DFT results

Calculations on the solute W on the (111) surface of Ir in Fm-3m (unreconstructed, with the B step (close-packed, with a triangular microfacet), on the vicinal (332) surface with terraces 12.5 Å wide, one W per 8.1 Å of step, with W in place of a step-edge Ir atom) with r2SCAN+rVV10 on rescaled PBEsol geometries yield a magnetic moment on the W atom of 0.0 μ_B.